DFT results

| crystal | symmetry | method | small-sphere absorption in water over the 400–700 nm range [μm²/μm³] | small-sphere absorption in water over the 700–1350 nm range [μm²/μm³] |
|---|---|---|---|---|
| ZrTaC2 | No. 123 | DFT-r2SCAN | 14 | 13 |
| Hf3TcRu2 | No. 123 | DFT-r2SCAN | 9.6 | 5.9 |
| TiTaRhIr | No. 119 | DFT-r2SCAN | 9.5 | 6.2 |
| SrAt3 | P21/m | r²SCAN+rVV10 | 26 | 0.83 |
| Ta12V | No. 166 | DFT-r2SCAN | 11 | 3.3 |
| Sr2PdPt4Ge3 | No. 115 | DFT-r2SCAN | 24 | 6.7 |
| Th7Pb | Fm-3m | DFT-r2SCAN | 9.5 | 2.3 |
| Au4Sn3Bi | No. 65 | DFT-r2SCAN | 6.5 | 1.7 |
| Rh6IrZn | No. 12 | DFT-r2SCAN | 7.3 | 1.5 |
| Ti3VRh12 | No. 123 | DFT-r2SCAN | 6.2 | 2.5 |
| Ba2Pd5Si4 | No. 69 | DFT-r2SCAN | 29 | 8.3 |
| Ag4Zn4Ga | No. 139 | DFT-r2SCAN | 11 | 2.0 |
| Zr3TiNb3N8 | R-3m | DFT-r2SCAN | 35 | 3.9 |
| Ca2IrSi | Amm2 | DFT-r2SCAN | 18 | 5.5 |
| Ni3In2Te2 | No. 166 | DFT-r2SCAN | 14 | 6.0 |
| Zr9Mo4O3 | No. 194 | DFT-r2SCAN | 12 | 3.8 |
| Pd15PtBi4 | No. 123 | DFT-r2SCAN | 13 | 3.7 |
| Mo5NiIr4 | No. 123 | DFT-r2SCAN | 8.2 | 3.1 |
| Ca2Pd2Au5In | No. 127 | DFT-r2SCAN | 25 | 3.4 |
| TiFePd2 | No. 123 | DFT-r2SCAN | 10 | 3.2 |
| Pd7Au | No. 225 | DFT-r2SCAN | 17 | 3.2 |
| Pa3Ru2RhGa3 | P-62m | DFT-r2SCAN | 9.7 | 4.1 |
| SrAg3Au | No. 63 | DFT-r2SCAN | 40 | 6.0 |
| V5Cr4Ru | P4/mmm | DFT-r2SCAN | 6.9 | 4.6 |